First-principles data

Formula; Space group; Method; Remark; Mixing energy relative to Ba2ZrSnO6 and Sr2ZrSnO6 in the P4/mmm structure [meV per atom]
BaSr3Zr2Sn2O12; I4mm, #107; rigid-ion Morse (force field); doubtful: the cell and its end members may not have kept one structure; 0.476
Ba3SrZr2Sn2O12; I4mm, #107; PBE0+D3(BJ); doubtful: it includes the strain energy of another functional's geometry; 0.591
BaSrZrSnO6; Pmmm; MACE-MPA-0 (machine-learned potential); doubtful: the cell and its end members may not have kept one structure; 1.953